First-principles data

U₅CS₃ (P6₃/mcm, #193) (no spin) was studied in DFT-r2SCAN, where its density equals 13.78 g/cm³, its cohesive energy equals 5.66 eV/atom and its states at Fermi level equals 1.852 per eV per atom.